{"compound": "NH2-functionalized α-cristobalite SiO2(101) (4.9 groups nm⁻²)", "system": "reaction N-H* + MoOCl4 → N-MoOCl3* + HCl, cell footprint 1.63 nm²", "method": "rev-vdW-DF2//r2SCAN+rVV10", "remark": "r2SCAN+rVV10 missed its lab check on barriers; the slab has a lower form; the surface is metastable, as it has a lower form", "Ea from the adsorbed state [eV]": 0.70, "ΔETS (vs. separated reactants) [eV]": -0.38}
{"compound": "hydroxylated monoclinic HfO2(-111) surface with 2.3 terminal and 2.3 bridging OH groups per nm²", "system": "reaction O-H* + RuO4 → O-RuO3(OH)*, cell footprint 1.31 nm²", "method": "ωB97M-V//r2SCAN+rVV10", "remark": "r2SCAN+rVV10 missed its lab check on barriers; a lower path may exist; its electronic state is in doubt; the adsorbed and transition states count from slightly different forms of the surface; the reference surface relaxed to a lower form; the surface rearranged as it relaxed", "Ea from the adsorbed state [eV]": 1.33}
{"compound": "TiN(111), with a full layer of NH in the places of the next N", "system": "reaction Ru(tmm)(CO)3 → Ru(tmm)(CO)2* + CO (Ru(tmm)(CO)3 = tricarbonyl(trimethylenemethane)ruthenium), 0.93 nm² cell", "method": "RPBE//r2SCAN+rVV10", "remark": "r2SCAN+rVV10 missed its lab check on barriers", "Ea from the adsorbed state [eV]": 1.79, "ΔETS (vs. separated reactants) [eV]": 2.07}
{"compound": "β-Si3N4(0001) surface terminated with 6.0 OH nm⁻² and 6.0 NH nm⁻²", "system": "reaction O-H* + Si(nPr)(OMe)3 → O-Si(nPr)(OMe)2* + MeOH (Si(nPr)(OMe)3 = trimethoxy(propyl)silane), cell footprint 1.50 nm²", "method": "r2SCAN+rVV10", "remark": "this method missed its lab check on barriers; a lower path may exist; the slab has a lower form", "Ea from the adsorbed state [eV]": 1.20, "ΔETS (vs. separated reactants) [eV]": 0.13}
{"compound": "amorphous MoO3 with 4.1 OH per nm² (a model of molybdenum's native oxide), carrying the product of O-H* + Ru(dmpd)2 → O-Ru(dmpd)* + Hdmpd", "system": "reaction Ru(dmpd)* + H2 → RuH(dmpd)* + H* (with that H on an atom that held the fragment), cell footprint 1.46 nm²", "method": "HSE06-D3(BJ)//r2SCAN+rVV10", "remark": "not checked against measurements; from a constrained structure, not a true saddle; one patch of a glass that a learned potential made; the precursor's own reaction is doubtful", "Ea from the adsorbed state [eV]": 0.96, "ΔETS (vs. separated reactants) [eV]": 0.79}
{"compound": "OH-terminated amorphous Al2O3 (7.2 OH nm⁻²)", "system": "reaction O-[C4H12NSi]* + MoO2(acac)2 → O-MoO(acac)2(O[C4H12NSi])* (MoO2(acac)2 = bis(acetylacetonato)dioxomolybdenum) at a full inhibitor layer of bis(dimethylamino)dimethylsilane (bound by SiMe2(NMe2)2 + H* → SiC4H12N* + C2H7N; 1.8 per nm²), cell footprint 1.11 nm²", "method": "rev-vdW-DF2//r2SCAN+rVV10", "remark": "not checked against measurements; crowded by its periodic images; one patch of a glass that a learned potential made; the slab has a lower form", "Ea from the adsorbed state [eV]": 2.59}
{"compound": "ZnO(0001) (wurtzite, hydroxylated, bridging OH 5.6/nm²)", "system": "reaction C6H6N* + H* → aniline at a full inhibitor layer of aniline (bound by aniline + OH* → C6H6N* + H2O; 4.9 per nm²), cell footprint 1.44 nm²", "method": "r2SCAN+rVV10", "remark": "this method missed its lab check on layers' densities and losses; the initial surface has a lower form; the polar slab has an unscreened field", "activation barrier [eV]": 1.82, "heat of reaction at the DFT energy level (ΔE), to adsorbed products [eV]": 1.05, "ΔE_rxn to the separated products [eV]": 1.96}
{"compound": "bare cubic TaN(100), distorted", "system": "reaction RuCpEt(CO)2 → C9H9O2Ru* + H* (by C-H scission, with the H going to the surface's N; RuCpEt(CO)2 = dicarbonyl(cyclopentadienyl)(ethyl)ruthenium), 1.54 nm² cell", "method": "RPBE//r2SCAN+rVV10", "remark": "r2SCAN+rVV10 missed its lab check on barriers; a structure isn't fully relaxed; its electronic state is in doubt; the ideal slab's distortion is peculiar to this cell", "Ea from the adsorbed state [eV]": 1.82, "ΔETS (vs. separated reactants) [eV]": 1.29}
{"compound": "bare W(110)", "system": "reaction [C6H5N]H* + Mo(NMe2)4 → [C6H5N]Mo(NMe2)3* + HNMe2 (Mo(NMe2)4 = tetrakis(dimethylamido)molybdenum) at a full inhibitor layer of aniline (bound by aniline → C6H6N* + ½ H2; 2.7 per nm²), less one molecule per cell,, 1.48 nm² cell", "method": "rev-vdW-DF2//r2SCAN+rVV10", "remark": "not checked against measurements; its electronic state is in doubt", "Ea from the adsorbed state [eV]": 1.10}
{"compound": "amorphous Ta2O5 surface with 4.7 OH per nm², after dissociative adsorption Ru(chd)(CO)3 → Ru(chd)(CO)2* + CO", "system": "reaction Ru(chd)(CO)2* + H2 → RuH(CO)2(chd·H)* (and then RuC8H10O2 leaves to the gas), cell footprint 1.27 nm²", "method": "rev-vdW-DF2//r2SCAN+rVV10", "remark": "not checked against measurements; a higher saddle may lie on the way; a lower path may exist; one patch of a glass that a learned potential made; the precursor's own reaction is doubtful; the saddle may be that of another motion; the slab has a lower form", "Ea from the adsorbed state [eV]": 0.81, "ΔETS (vs. separated reactants) [eV]": 0.73}
{"compound": "bare TiC(100) surface", "system": "reaction Mo(CO)6 → Mo(CO)5* + CO*, cell footprint 1.21 nm²", "method": "r2SCAN+rVV10", "remark": "this method missed its lab check on barriers; the saddle may be that of another motion", "Ea from the adsorbed state [eV]": 0.65, "ΔETS (vs. separated reactants) [eV]": -0.87}
{"compound": "amorphous InGaZnO4 with 6.9 OH per nm²", "system": "reaction O-H* + Hf(MeCp)2Me(OMe) → O-Hf(MeCp)2Me* + MeOH (Hf(MeCp)2Me(OMe) = methoxo(methyl)bis(methylcyclopentadienyl)hafnium), 1.16 nm² cell", "method": "rev-vdW-DF2//r2SCAN+rVV10", "remark": "r2SCAN+rVV10 missed its lab check on barriers; one patch of a glass that a learned potential made; the slab has a lower form", "Ea from the adsorbed state [eV]": 0.54, "ΔETS (vs. separated reactants) [eV]": -0.82}
{"compound": "(0001) surface of wurtzite CoO bearing 5.7 bridging OH groups per square nanometre, representing cobalt native oxide", "system": "reaction RuCpEt(CO)2 → C9H9O2Ru* + H* (by C-H scission; RuCpEt(CO)2 = dicarbonyl(cyclopentadienyl)(ethyl)ruthenium), cell footprint 1.40 nm²", "method": "optB88-vdW//r2SCAN+rVV10", "remark": "r2SCAN+rVV10 missed its lab check on barriers; a lower path may exist; this method nearly closes the oxide's gap", "Ea from the adsorbed state [eV]": 1.24, "ΔETS (vs. separated reactants) [eV]": 0.44}
{"compound": "Si(100)-2×1 fully covered by H–Si–Si–NH2 dimers with the same orientation along the row", "system": "reaction Si-H* + Hf(NEtMe)4 → Si-Hf(NEtMe)3* + HNEtMe (Hf(NEtMe)4 = tetrakis(ethylmethylamido)hafnium), cell footprint 1.18 nm²", "method": "r2SCAN+rVV10", "remark": "this method missed its lab check on barriers; a lower path may exist; crowded by its periodic images", "Ea from the adsorbed state [eV]": 1.12, "ΔETS (vs. separated reactants) [eV]": 0.15}
{"compound": "bare Pt(111)", "system": "reaction Ru(EtCp)(NC4H4) → C11H12NRu* + H* (by C-H scission; Ru(EtCp)(NC4H4) = (ethylcyclopentadienyl)(pyrrolyl)ruthenium), 1.07 nm² cell", "method": "optB88-vdW//r2SCAN+rVV10", "remark": "r2SCAN+rVV10 missed its lab check on barriers; a lower, reacted state exists; its electronic state is in doubt", "Ea from the adsorbed state [eV]": 0.38}
{"compound": "bare ruthenium(0001)", "system": "reaction C5H7N2* + H2O → IMe + OH* at a full inhibitor layer of 1,3-dimethylimidazol-2-ylidene (bound by IMe → C5H7N2* + ½ H2; 3.8 per nm²), cell footprint 1.57 nm²", "method": "RPBE//r2SCAN+rVV10", "remark": "r2SCAN+rVV10 missed its lab check on layers' densities and losses", "Ea from the adsorbed state [eV]": 2.03, "ΔETS (vs. separated reactants) [eV]": 1.97, "reaction energy to the adsorbed products, relative to the separated reactants [eV]": 1.19, "overall reaction energy, separated reactants to separated products [eV]": 0.04, "reaction energy including product desorption, relative to the separated reactants, with the surface annealed [eV]": -0.69, "desorption energy E_des of the gas-phase product [eV]": -1.15}
{"compound": "bare copper(111)", "system": "reaction C6H5S* + H2O → PhSH + OH* at a full inhibitor layer of benzenethiol (bound by PhSH → C6H5S* + ½ H2; 5.4 per nm²), cell footprint 1.48 nm²", "method": "rev-vdW-DF2//r2SCAN+rVV10", "remark": "r2SCAN+rVV10 missed its lab check on layers' densities and losses; includes a rearrangement of the surface", "Ea from the adsorbed state [eV]": 0.62}
{"compound": "bare molybdenum(110)", "system": "reaction C2H5S* → C2H4 + SH* at a full inhibitor layer of diethyl disulfide (bound by Et2S2 → 2 C2H5S*; 2.6 per nm²), cell footprint 1.54 nm²", "method": "RPBE//r2SCAN+rVV10", "remark": "r2SCAN+rVV10 missed its lab check on layers' densities and losses; from a constrained structure, not a true saddle; the saddle may be that of another motion", "activation barrier [eV]": 1.36}
{"compound": "bare NiAl(110) surface", "system": "reaction Ru(EtCp)2 → C14H17Ru* + H* (by C-H scission; Ru(EtCp)2 = bis(ethylcyclopentadienyl)ruthenium) at a full inhibitor layer of butanethiol (bound by BuSH → C4H9S* + ½ H2; 6.5 per nm²), cell footprint 0.92 nm²", "method": "optB88-vdW//r2SCAN+rVV10", "remark": "not checked against measurements; a surface atom is drawn up, over an unknown barrier; an inhibitor lifts off the surface, over an unknown barrier; crowded by its periodic images; from a constrained structure, not a true saddle; includes a rearrangement of the surface; its electronic state is in doubt", "Ea from the adsorbed state [eV]": 3.20}
{"compound": "amorphous WO3 with 4.1 OH per nm² (a model of tungsten's native oxide)", "system": "reaction Mo(cht)(CO)3 → Mo(cht)(CO)2* + CO (Mo(cht)(CO)3 = tricarbonyl(cycloheptatriene)molybdenum), 1.46 nm² cell", "method": "optB88-vdW//r2SCAN+rVV10", "remark": "r2SCAN+rVV10 missed its lab check on barriers; a structure isn't fully relaxed; one patch of a glass that a learned potential made; the path was followed in a higher electronic state", "Ea from the adsorbed state [eV]": 1.66, "ΔETS (vs. separated reactants) [eV]": 0.61}
{"compound": "hydroxylated (-111) surface of monoclinic ZrO2, with 4.5 bridging OH groups per nm²", "system": "reaction O-H* + Ru(acac)3 → O-Ru(acac)2* + Hacac (Ru(acac)3 = tris(acetylacetonato)ruthenium), cell footprint 1.33 nm²", "method": "rev-vdW-DF2//r2SCAN+rVV10", "remark": "r2SCAN+rVV10 missed its lab check on barriers; a lower, reacted state exists; crowded by its periodic images", "Ea from the adsorbed state [eV]": 0.99}
{"compound": "Si0.5Ge0.5(100)-(2×1), with one H on each dimer atom", "system": "reaction Ge-H* + MoO2Cl2 → Ge-(MoO2Cl2·H)*, 1.22 nm² cell", "method": "optB88-vdW//r2SCAN+rVV10", "remark": "r2SCAN+rVV10 missed its lab check on barriers; one random arrangement of the alloy", "Ea from the adsorbed state [eV]": 0.89, "ΔETS (vs. separated reactants) [eV]": 0.36}
{"compound": "pristine C54-TiSi2(001)", "system": "reaction C5H4N* + H2O → pyridine + OH* at a full inhibitor layer of pyridine (bound by pyridine → C5H4N* + H*; 3.8 per nm²), cell footprint 1.57 nm²", "method": "RPBE//r2SCAN+rVV10", "remark": "r2SCAN+rVV10 missed its lab check on layers' densities and losses; the slab has a lower form", "Ea from the adsorbed state [eV]": 0.73, "ΔETS (vs. separated reactants) [eV]": 0.90}
{"compound": "Ge(100)-(2×1) with two H per dimer, one on each dimer atom", "system": "reaction Ge-H* + AsH3 → Ge-AsH2* + H2, cell footprint 1.28 nm²", "method": "optB88-vdW//r2SCAN+rVV10", "remark": "r2SCAN+rVV10 missed its lab check on barriers; a lower path may exist", "Ea from the adsorbed state [eV]": 1.64, "ΔETS (vs. separated reactants) [eV]": 1.38}
{"compound": "amorphous TiO2 with an OH density of 4.1 per nm², holding the product of O-H* + MoOCl4 → O-MoOCl3* + HCl", "system": "reaction MoOCl3* + H2 → MoHOCl2* + HCl, cell footprint 1.46 nm²", "method": "r2SCAN+rVV10", "remark": "not checked against measurements; an unconfirmed saddle; one patch of a glass that a learned potential made", "Ea from the adsorbed state [eV]": 0.75, "ΔETS (vs. separated reactants) [eV]": 0.68}
{"compound": "bare cobalt(0001)", "system": "reaction C6H17N2Si* → CH2* + C5H15N2Si* at a full inhibitor layer of bis(dimethylamino)dimethylsilane (bound by SiMe2(NMe2)2 → SiC6H17N2* + ½ H2; 0.7 per nm²), cell footprint 1.47 nm²", "method": "r2SCAN+rVV10", "remark": "this method missed its lab check on layers' densities and losses", "activation barrier [eV]": 0.26}
{"compound": "bare rhodium(111)", "system": "reaction MoF6 → MoF5* + F*, cell footprint 0.99 nm²", "method": "rev-vdW-DF2//r2SCAN+rVV10", "remark": "r2SCAN+rVV10 missed its lab check on barriers; its electronic state is in doubt; r2SCAN+rVV10's magnetism here may be an artefact", "Ea from the adsorbed state [eV]": 0.42, "ΔETS (vs. separated reactants) [eV]": -0.46}
{"compound": "OH-terminated disordered RuO2 layer on Ru(0001) at 3.8 OH/nm², modelling native ruthenium oxide", "system": "reaction O-H* + Ti(NMe2)4 → O-Ti(NMe2)3* + HNMe2 (Ti(NMe2)4 = tetrakis(dimethylamido)titanium), cell footprint 1.57 nm²", "method": "optB88-vdW//r2SCAN+rVV10", "remark": "r2SCAN+rVV10 missed its lab check on barriers; a structure isn't fully relaxed; includes a change of the surface's moments; includes a rearrangement of the surface; its electronic state is in doubt; one patch of a glass that a learned potential made", "Ea from the adsorbed state [eV]": 0.49}
{"compound": "SiC (4H polytype, (0001) surface, one OH bound to each top Si)", "system": "reaction Ru(dmbd)(CO)3 → Ru(dmbd)(CO)2* + CO (Ru(dmbd)(CO)3 = tricarbonyl(2,3-dimethylbutadiene)ruthenium), cell footprint 0.98 nm²", "method": "ωB97M-V//r2SCAN+rVV10", "remark": "r2SCAN+rVV10 missed its lab check on barriers; from a constrained structure, not a true saddle; on the hexagonally stacked one of this polytype's two terraces", "Ea from the adsorbed state [eV]": 1.94, "ΔETS (vs. separated reactants) [eV]": 1.28}